Calculated properties

DFT-r2SCAN run on CaFeO2Cl [C2/m] finished: mean distance from Cl to its 4 nearest neighbours = 2.919 Å